Computed values

[r2SCAN meta-GGA] MoYN3 in Ama2: threshold energy for strong absorption (10 per micrometer) = 2.240 eV, refractive index at 589 nm = 3.455, refractive index at 193 nm = 2.071, optical extinction coefficient at a wavelength of 193 nm = 1.591